| compound | system | theory | remark | ⁷¹Ga quadrupolar coupling constant C_Q [MHz] | EFG tensor asymmetry |
|---|---|---|---|---|---|
| a-InGaZnO4 obtained at a quenching rate of 3 K ps⁻¹ | Ga atom (bonded to 4 O at 1.82 to 1.87 Å), quenched structure 5, no defects | r2SCAN | such values missed their lab check; a learned potential made the glass | -10.0 | 0.26 |